Simulation summary

formula	symmetry	theory	remark	result
CsK2NpCl6	P21/c	r2SCAN+U	-	local magnetic moment on Np 3.70 Bohr magnetons
BaMnGe2S6	C2/c	r2SCAN meta-GGA	-	stiffness matrix element C11 82.0 GPa; stiffness matrix element C12 30.2 GPa; stiffness matrix element C13 29.6 GPa; stiffness matrix element C22 71.8 GPa; stiffness matrix element C23 32.0 GPa; stiffness matrix element C33 82.6 GPa
Rb2Li14Sn3O14	Immm, no. 71	r2SCAN meta-GGA	-	energy above the convex hull 0.0 meV per atom; cohesive energy E_c 4.22 eV atom⁻¹; crystallographic density D_x 4.05 g/cm^3; energy of formation including the spin-orbit interaction -2.002 eV atom⁻¹
Mo4MnSi3	I4/mcm	r2SCAN meta-GGA	-	⟨q_Bader⟩(Mo) 0.34 e; ⟨q_Bader⟩(Mn) 0.34 e; ⟨q_Bader⟩(Si) -0.56 e
Ca2AuZn6	P-3m1	r2SCAN meta-GGA	-	spectral reflectance R(λ) at 450 nm 71 %; spectral reflectance R(λ) at 550 nm 76 %; spectral reflectance R(λ) at 633 nm 78 %; spectral reflectance R(λ) at 650 nm 78 %
MnRuRhGe	F-43m, no. 216	r2SCAN meta-GGA	metallic, and in good metals electrons carry most of the heat	Pugh ratio (K/G) 2.13; speed of longitudinal sound waves 5.94 km/s; transverse sound velocity 3.19 km/s; average acoustic velocity 3.56 km/s; θ_Debye 445 K; amorphous limit of the lattice thermal conductivity 1.2 W/m-K
MnRhCu2	P4/mmm, no. 123	r2SCAN meta-GGA	-	mean ε2 over 800–2500 nm (interband only, no Drude term) 35
La5Pb3Sb	P6_3/mcm, no. 193	r2SCAN meta-GGA	-	reflectance dip wavelength 400 nm; R_min at the reflectivity dip 41 %
Na2PrHoSe4	P2/m, no. 10	r2SCAN+rVV10	-	density of states effective mass for electrons 0.90 m_0; effective density of states in the conduction band at 300 K 2.1e+19 per cm³; energy offset of the second conduction band from the first 0.06 eV; hole effective mass m_h* 0.97 m_0; hole density-of-states effective mass 1.7 m_0; effective DOS N_v (T = 300 K) 5.7e+19 per cm³
Sc2Ir5B2P	P4/mbm, no. 127	r2SCAN meta-GGA	-	mean ε2 over 800–2500 nm (interband only, no Drude term) 22
MoCrGa	I4mm	r2SCAN meta-GGA	-	volume-specific absorption cross-section σ_abs/V of a small sphere in H₂O (400–700 nm) 8.5 μm²/μm³; volume-specific absorption cross-section σ_abs/V of a small sphere in H₂O (700–1350 nm) 2.8 μm²/μm³
AgScPaS4	Imma, no. 74	r2SCAN shifted to the HSE06 gap	-	zero-frequency electronic refractive index 2.49; clamped-ion dielectric permittivity ε(∞) 6.18; real part of the complex refractive index at 589 nm 2.49; long-wavelength Δn 0.085; birefringence at a wavelength of 589 nm 0.282; lowest photon energy with direct absorption coefficient α_dir ≥ 1 μm⁻¹ 1.61 eV
Fr2Hg3Ge2S8	P-1, no. 2	r2SCAN+rVV10	-	⟨q_Bader⟩(Fr) 0.85 e; ⟨q_Bader⟩(Hg) 0.54 e; ⟨q_Bader⟩(Ge) 1.43 e; ⟨q_Bader⟩(S) -0.77 e
RbAs4O6At	P6/mmm, no. 191	r2SCAN with spin–orbit coupling	-	r2SCAN band gap with spin-orbit coupling 2.48 eV
Y6Co2Pd	Immm, no. 71	r2SCAN meta-GGA	-	ρλ along the worst axis 45.6 ×10⁻¹⁶ Ω m²; transport spin polarization P_t -6 %
NdOs2B2	Fddd, no. 70	r2SCAN meta-GGA	-	ρλ along the worst axis 42.5 ×10⁻¹⁶ Ω m²
SrLaAgTe2Se	Cmcm, no. 63	r2SCAN+rVV10	-	mean Bader basin volume V_Bader of Ag 22.2 Å^3; mean Bader basin volume V_Bader of Sr 20.7 Å^3; mean Bader basin volume V_Bader of La 22.3 Å^3; mean Bader basin volume V_Bader of Te 42.5 Å^3; mean Bader basin volume V_Bader of Se 32.1 Å^3
Li3Pr2(BO3)3	P21/c	r2SCAN meta-GGA	-	stiffness matrix element C11 138 GPa; stiffness matrix element C12 74.4 GPa; stiffness matrix element C13 54.6 GPa; stiffness matrix element C22 173 GPa; stiffness matrix element C23 114 GPa; stiffness matrix element C33 208 GPa
Sr6Ag5Zn	Cmmm, no. 65	r2SCAN meta-GGA	-	G 15.2 GPa; elastic modulus 39.1 GPa; Poisson coefficient 0.29; crystallographic density D_x 5.29 g/cm^3; bulk modulus 30.9 GPa; universal anisotropic index 0.05
Hf2Cr3Co	C2/m, no. 12	r2SCAN meta-GGA	-	Hf-projected spin moment magnitude from a calculation with spin-orbit coupling 0.18 Bohr magnetons; Cr-projected spin moment magnitude from a calculation with spin-orbit coupling 2.14 Bohr magnetons; Co-projected spin moment magnitude from a calculation with spin-orbit coupling 1.11 Bohr magnetons; total spin moment (SOC included) 2.64 μB per formula unit
NaCdIn2	Cmcm, no. 63	r2SCAN meta-GGA	-	L* 86; CIELAB red-green coordinate a* 0.00; CIELAB b* (+ yellow, − blue) -1; chroma C* 1
ThPaSi2O8	I-4m2, no. 119	r2SCAN meta-GGA	-	E_f -3.52 eV atom⁻¹
Fe2VGa	P4/mmm, no. 123	r2SCAN meta-GGA	-	mean Bader basin volume V_Bader of Fe 12.8 Å^3; mean Bader basin volume V_Bader of V 9.8 Å^3; mean Bader basin volume V_Bader of Ga 12.9 Å^3
SrBi2S4	R-3m, no. 166	r2SCAN+rVV10	-	density of states effective mass for electrons 0.79 m_0; effective density of states in the conduction band at 300 K 1.8e+19 per cm³; energy offset of the second conduction band from the first 0.24 eV; hole effective mass m_h* 1.3 m_0; hole density-of-states effective mass 1.4 m_0; effective DOS N_v (T = 300 K) 4.2e+19 per cm³